First-principles data

CaInAlS4 [Cmcm], H(i)⁰ defect, 28-atom supercell, referenced to the pure elements
functional: rev-vdW-DF2
remark: doubtful: it includes the strain energy of another functional's geometry
defect formation energy: 0.96 eV